A (11-20)-oriented surface of ZnSiSb2 [P3m1] (8.6 Å slab) was studied in LDA, where its surface energy equals 0.55 J/m². Within PBEsol, a (001)-oriented surface of Sc2AlN3 [Immm] (9.2 Å slab) is found to have a surface energy of 2.75 J/m². In the lab, Ag (Fm-3m) shows a mean surface energy of 1.13 J/m². A (0001)-oriented surface of hcp silver [P63/mmc] (9.5 Å slab) was studied in LDA (remark: doubtful: it includes the strain energy of another functional's geometry), where its surface energy equals 1.14 J/m². A (100)-oriented surface of BaAl4 [I4/mmm] (13.7 Å slab) was studied in PBE, where its surface energy equals 0.77 J/m². Within WC, the (11-20) surface of CoAg [P-6m2] (8.0 Å film) (remark: doubtful: it includes the strain energy of another functional's geometry) is found to have a surface energy of 1.33 J/m². Within WC, a (110)-oriented surface of CsKSnCl6 [F-43m] (7.4 Å slab) (remark: doubtful: it includes the strain energy of another functional's geometry) is found to have a surface energy of 0.07 J/m². A (010)-oriented surface of Zn2SSe [Pmc21] (6.7 Å slab) was studied in PBEsol, where its surface energy equals 0.38 J/m². Within PET-MAD-S 1.6 (machine-learned potential), a (001)-oriented surface of rock-salt sodium fluoride [Fm-3m] (11.3 Å slab) is found to have a surface energy of 0.38 J/m². Within WC, a (11-20)-oriented surface of Ti3NbN4 [R-3m] (4.5 Å slab) (remark: doubtful: it includes the strain energy of another functional's geometry) is found to have a surface energy of 3.05 J/m². Within PET-OMAD-S (machine-learned potential), a (110)-oriented surface of cubic indium nitride (7.1 Å slab) is found to have a surface energy of 1.44 J/m². Within PBEsol, a (11-20)-oriented surface of MgZn4S4Se [R3m] (7.7 Å slab) is found to have a surface energy of 0.49 J/m². A (110)-oriented surface of chalcopyrite silver thiogallate [I-42d] (4.0 Å slab) was studied in LDA (remark: doubtful: it includes the strain energy of another functional's geometry), where its surface energy equals 0.50 J/m².